Simulation summary

A neutral N vacancy (site 2 of 2) in Ti8C2N3 (space group C2/m) (26-atom cell) was studied in PBEsol, where its density of states within about 0.4 eV of the Fermi energy equals 0.602 states/eV per atom.

Within PBEsol, the (11-20) Ta$_2$Mo$_2$CN surface (space group #164) (9.3 Å film) is found to have a density of states within about 0.2 eV of the Fermi energy of 0.655 states/eV per atom.